{"formula": "(130)-oriented AlIr2O6 surface", "sg": "#60", "xc": "r2SCAN", "work function φ [eV]": 6.04}
{"formula": "Sr10V6O25", "sg": "P-6", "xc": "HSE06", "calculated direct gap Eg^dir [eV]": 3.55}
{"formula": "(20-1)-oriented boron monosulfide surface", "sg": "#12", "xc": "r2SCAN+rVV10", "E_vac − E_VBM [eV]": 5.73}
{"formula": "Cd16PdTe16", "sg": "#160", "xc": "r2SCAN", "magnetic moment per atom [Bohr magnetons per atom]": 0.00}